Calculated properties

| Formula | Space group | Case | Functional | Remark | Result |
|---|---|---|---|---|---|
| B6N5P | Pmm2 | - | SevenNet-0 (machine-learned potential) | - | min. optical phonon freq. at Γ (imag. as negative) 192.2 cm⁻¹ |
| HfCrN | P4/nmm | - | HISS | - | min. optical phonon freq. at Γ (imag. as negative) 104.7 cm⁻¹ |
| MgRuPdIn | F-43m | (111) biaxial strain, ε = -2.4% | DFT-PBEsol | - | min. optical phonon freq. at Γ (imag. as negative) 157.4 cm⁻¹ |
| Mg3VRh4 | P4/mmm | - | r2SCAN+rVV10 | - | calculated band gap E_g 0.0 eV |
| half-Heusler TiIrAs | F-43m | - | DFT (r2SCAN) | - | hole effective mass (harmonic mean over directions) 0.401 m_e |
| Cu2CdPbS2Se2 | Fmm2 | lattice parameters set to Cu2CdVS2Se2 values | DFT (LDA) | - | density of states N(E) averaged over approximately E_F ± 0.2 eV 0.137 states/eV per atom |
| Mo2ZrCN2 | P3m1 | - | OFR2 | - | density of states N(E) averaged over approximately E_F ± 0.2 eV 0.505 states/eV per atom |
| NbSbP2O10 | P4mm | - | DFT-PBEsol | - | mean electronic dielectric constant ε_∞ 4.083; directionally averaged long-wavelength refractive index 2.021; birefringence n_∥ − n_⊥ relative to the optic axis 0.004 |
| V4S5Te3 | P3m1 | - | r2SCAN+SOC | - | calculated band gap E_g 0.0 eV |
| HgNi | Pm-3m | - | PET-MAD-S 1.6 (machine-learned potential) | without LO-TO splitting | top zone-centre optical mode 175 cm⁻¹ |
| Cu2ZnGeTe4 | I-42m | -4.5% uniaxial strain along [110], other dimensions held | DFT (r2SCAN) | - | mean distance to the closest neighbouring atom 2.539 Å; shortest bond length from Ge to its first coordination sphere 2.603 Å; longest center-to-vertex distance in the Ge coordination polyhedron 2.624 Å |
| K2TaSCl5 | I4mm | - | rev-vdW-DF2 | doubtful | hole effective mass (harmonic mean over directions) 1.434 m_e |
| SrLa2Te2F4 | I4/mmm | - | SevenNet-0+D3(BJ) (machine-learned potential) | - | bulk modulus 61 GPa |
| Ti8Mo2NiPt | I4/mmm | - | BEEF-vdW | - | atomic volume 16 Å^3/atom |
| Mg3Y3AuSi2 | P-62m | - | PET-OMat-S (machine-learned potential) | - | atomic volume 22 Å^3/atom |
| Ga3Bi3Te4Se2 | P-1 | - | GW (G₀W₀@HSE06) | - | calculated band gap E_g 0.2 eV |
| MgCd3Hg2Te6 | P3m1 | +1.2% strain applied along the [1-100] axis | DFT-PBEsol | doubtful: differences from other cells or methods may come from unequal k-meshes, smearings or other settings; without LO-TO splitting | top zone-centre optical mode 256 cm⁻¹ |
| Cr2Co | Fd-3m | (111) biaxial strain, ε = -1.5% | MEAM (force field) | - | min. optical phonon freq. at Γ (imag. as negative) 393.8 cm⁻¹ |
| BaSrAuGa | R3m | lattice parameters set to BaSrIrGa values | DFT-PBEsol | - | phonon resistivity ρ_ph perpendicular to c at T = 300 K 108.3 micro-ohm cm; phonon-induced electrical resistivity in the c direction at 300 K 144.4 micro-ohm cm; dimensionless electron–phonon coupling λ_el-ph 0.542; electron mean free path at 300 K 2.585 nm |
| SnSiGe2 | Pm | +2% uniaxial strain along [010] | DFT (r2SCAN) | - | atomic volume 25 Å^3/atom |
| orthorhombic AgCNS | Pnnm | -3% biaxial strain in the (001) plane, other dimensions held | DFT (LDA) | - | strain energy per atom 8.285 meV per atom; average in-plane stress (σ_xx + σ_yy)/2 (tensile > 0) -2.710 GPa |
| RbCdBiI6 | P312 | pressurized to 3 GPa | hybrid DFT (HSE06) | - | calculated smallest valence-to-conduction band gap at the same k-point 3.372 eV |
| LaIn2BiTe4 | P2/m | - | DFT (r2SCAN) | - | shortest bond length from Te to its first coordination sphere 3.202 Å; longest center-to-vertex distance in the Te coordination polyhedron 3.399 Å |
| InAu2Sb | R-3m | - | r2SCAN+SOC | - | formation energy from the elements -0.1 eV per atom |